At the r²SCAN+rVV10 level, CF4 on Ru(0001) with one hcp-hollow O per four surface Ru atoms in a (2×2) arrangement (molecular adsorbate, areal density 0.99 nm⁻²) shows a length of the shortest adsorbate-to-surface F-Ru bond of 2.69 Å and a largest-magnitude change in C-F bond length on adsorption (signed) of 0.022 Å.